Computed values

With SevenNet-0 (machine-learned potential), we obtain for CaO2 (space group Pa-3) a volume of 13.5 Å³ per atom.
With DFT-HSE06, we obtain for V2Pt (space group Fmmm, orthorhombic) a volume of 13.8 Å³ per atom.
Calculations on PtPdNi2Si2 (space group P4mm) (-1.6% uniaxial strain along [001]) with LAK yield a volume of 13.0 Å³ per atom.
Calculations on Sr3CaH8 (space group I4/mmm) with HSE12s yield a volume of 15.7 Å³ per atom.